DFT results

Calculations on CuZn(110)/SnO2-terminated BaSnO3(001) with r2SCAN+rVV10 yield a spacing of 2.00 Å. With r2SCAN+rVV10, we obtain for Cu(001)/Sc2O3(110) a spacing of 1.90 Å. With r2SCAN+rVV10, we obtain for Pt(001)/CaCO3(10−14) a spacing of 2.18 Å. With r2SCAN+rVV10, we obtain for Ni(111) on LiTaO3(10−10) (lithium niobate structure) a spacing of 1.71 Å. With r2SCAN+rVV10, we obtain for Pd(111)/Hf-terminated HfB2(0001) a spacing of 2.26 Å. With r2SCAN+rVV10, we obtain for Al(111)/BP(110) a spacing of 2.04 Å. With r2SCAN+rVV10, we obtain for Sb(0001)/4H-type SiC(11−20) a spacing of 2.14 Å. With r2SCAN+rVV10, we obtain for Mo(110) on Y2SiO5(−111) (X2 oxyorthosilicate structure) a spacing of 1.47 Å. Calculations on Al3Sc(111)/4H-type SiC(10−10) with r2SCAN+rVV10 yield a spacing of 1.74 Å. With r2SCAN+rVV10, we obtain for TiAl(101)/LiYF4(112) a spacing of 1.84 Å. Calculations on Pb(111)/ScN(001) with r2SCAN+rVV10 yield a spacing of 2.79 Å. With r2SCAN+rVV10, we obtain for In(101)/rutile-type TiO2(100) a spacing of 2.36 Å.